Within r2SCAN+rVV10, wurtzite ZnO(10-10) (initially clean) at a coverage of 8.9 HCl/nm² (lateral cell area of 1.34 nm²) (remark: a rebuilt layer, which a real surface needn't reach; from a provisional projection) is found to have an initial-state average ICOHP of the back bonds to Zn left unbroken, for surface O that gains 1 added H neighbors of -2.33 eV and an avg. ICOHP (O–Zn back bonds, intact), after modification, surface O bound to 1 added H of -2.00 eV.